Formula; System; Theory; Remark; Result
a Si dangling bond (backed by two Ge and one Si) near the interface of HfO2/SiO2 on Si0.75Ge0.25(001) strained to Si; 0.6 Å into the Si0.75Ge0.25 from interface 4, the lower (001) face of Si0.75Ge0.25 against SiO2, total charge 0, reaction: Si• + NH3 → Si-NH2 + H; r2SCAN+rVV10; "one path at one site in one model; the bonds that change differ from those named; the released atom ends up bonded, not free; not checked against measurements"; "formation energy of the initial state from the neutral dangling bond and gas-phase NH3 -0.34 eV; transition-state energy, E_TS, with the bare neutral dangling bond and NH3 in the gas phase as the energy zero 0.90 eV; ΔE_FS vs. DB⁰ + NH3(g) 0.48 eV"
Si dangling bond back-bonded to three Si atoms near the HfO2/Si(001) interface; 0.7 Å into the Si from interface 2, the lower (001) face of Si against HfO2, total charge 0, reaction: Si• + NH3 → Si-NH2 + H; LC-ωPBE; "one path at one site in one model; the released atom ends up bonded, not free; not checked against measurements"; "formation energy of the initial state from the neutral dangling bond and gas-phase NH3 -0.61 eV; ΔE_FS vs. DB⁰ + NH3(g) -0.67 eV"
near-interface Si dangling bond with three O neighbours in SiO2/Si(001) (model 2); 2.6 Å into the amorphous SiO2 from interface 1, total charge 0, reaction: Si• + NH3 → Si-NH2 + H; RPBE; "one path at one site in one model; the released atom ends up bonded, not free; an end point may not be fully relaxed; not checked against measurements"; formation energy of the initial state from the neutral dangling bond and gas-phase NH3 0.76 eV
Si dangling bond back-bonded to three Si atoms near the Al2O3/Si(001) interface; 0.9 Å into the Si from interface 1, the upper (001) face of Si against Al2O3, total charge 0, reaction: Si• + NH3 → Si-NH2 + H; HSE; "one path at one site in one model; the bonds that change differ from those named; the released atom ends up bonded, not free; not checked against measurements"; "formation energy of the initial state from the neutral dangling bond and gas-phase NH3 -0.17 eV; transition-state energy, E_TS, with the bare neutral dangling bond and NH3 in the gas phase as the energy zero 1.75 eV"
Ga dangling bond with two As and one O back-bond near the Al2O3/cation-terminated In0.5Ga0.5As(001) interface; 0.5 Å into the In0.5Ga0.5As from interface 2, the lower cation-terminated (001) face of In0.5Ga0.5As against Al2O3, total charge 0, reaction: Ga• + NH3 → Ga-NH2 + H; RPBE; "one path at one site in one model; the released atom ends up bonded, not free; not checked against measurements"; formation energy of the initial state from the neutral dangling bond and gas-phase NH3 0.01 eV
a Si dangling bond (backed by three Si) near the interface of HfO2/SiO2 on Si(001); 0.6 Å into the Si from interface 4, the lower (001) face of Si against SiO2, total charge 0, reaction: Si• + NH3 → Si-NH2 + H; HSE; "one path at one site in one model; the bonds that change differ from those named; the released atom ends up bonded, not free; not checked against measurements"; "formation energy of the initial state from the neutral dangling bond and gas-phase NH3 0.04 eV; transition-state energy, E_TS, with the bare neutral dangling bond and NH3 in the gas phase as the energy zero 1.52 eV"
near-interface Ga dangling bond with three N back-bonds at SiO2 on both polar faces of GaN; 0.7 Å into the GaN from interface 1, the Ga face, (0001), of GaN against SiO2, total charge 0, reaction: Ga• + NH3 → Ga-NH2 + H; HSE; "one path at one site in one model; the dangling bond's spin starts on another atom; the released atom ends up bonded, not free; not checked against measurements"; "formation energy of the initial state from the neutral dangling bond and gas-phase NH3 -0.65 eV; transition-state energy, E_TS, with the bare neutral dangling bond and NH3 in the gas phase as the energy zero 0.74 eV; ΔE_FS vs. DB⁰ + NH3(g) 0.71 eV"